Calculated properties

bare Si(100), with buckled dimers (p(2×2)), intact adsorbed N2O, coverage 0.85 per nm² by r2SCAN on r2SCAN+rVV10 geometries (remark: at best metastable, as a reacted form is lower) => adsorbate-induced VL shift vs. the surface before adsorption 0.71 eV
dried a-SiO2 with strained, exposed Si atoms and 1.4 free OH groups per nm², intact adsorbed tBuCOOH, adsorbed at a surface density of 0.69 × 10¹⁴ per cm² by r2SCAN on r2SCAN+rVV10 geometries (remark: one small patch, and a learned potential made the glass; the surface is metastable, as it has a lower form; at best metastable, as a reacted form is lower) => adsorbate-induced VL shift vs. the surface before adsorption -0.77 eV
bare α-Al2O3 (0001) substrate, intact adsorbed thiophene, adsorbed at a surface density of 0.73 × 10¹⁴ per cm² by r2SCAN on r2SCAN+rVV10 geometries => adsorbate-induced VL shift vs. the surface before adsorption -0.43 eV
hydroxylated m-HfO2(-111) with terminal and bridging OH coverages of 2.3 and 2.3 nm⁻², intact adsorbed MeCHO, adsorbed at a surface density of 0.76 × 10¹⁴ per cm² by r2SCAN on r2SCAN+rVV10 geometries (remark: a bond of the surface opens) => adsorbate-induced VL shift vs. the surface before adsorption -0.04 eV
bare InP(110) surface, reacted XeF2 (split into Xe (with no bond to the surface), F (on P) and F (on In)), adsorbed at a surface density of 0.68 × 10¹⁴ per cm² by r2SCAN on r2SCAN+rVV10 geometries (remark: other products may be lower) => adsorbate-induced VL shift vs. the surface before adsorption 0.17 eV
NH2/NH-terminated a-Si3N4 (4.3 NH2 nm⁻², 4.3 NH nm⁻²), intact adsorbed ClF3, adsorbed at a surface density of 0.86 × 10¹⁴ per cm² by r2SCAN on r2SCAN+rVV10 geometries (remark: one small patch, and a learned potential made the glass; the surface is metastable, as it has a lower form; at best metastable, as a reacted form is lower) => adsorbate-induced VL shift vs. the surface before adsorption 0.97 eV
amorphous InGaZnO4 with a surface OH density of 6.9 nm⁻², reacted Ta(NMe2)5 (turned into C10H31N5Ta (with H from the slab, on Ga and O)), adsorbed at a surface density of 0.86 × 10¹⁴ per cm² by r2SCAN on r2SCAN+rVV10 geometries (remark: one small patch, and a learned potential made the glass; the surface is metastable, as it has a lower form; other products may be lower) => adsorbate-induced VL shift vs. the surface before adsorption -0.83 eV
hydroxylated wurtzite ZnO(0001), with 5.6 bridging OH per nm², adsorbed product of the step O-ZnEt* + H2O → O-Zn(OH)* + C2H6 (earlier: ZnEt2 binds at O-H and loses Et as C2H6), coverage 0.92 per nm² by r2SCAN on r2SCAN+rVV10 geometries (remark: the slab has an unscreened polarization field; the product may have lower forms) => adsorbate-induced VL shift vs. the surface before adsorption 1.21 eV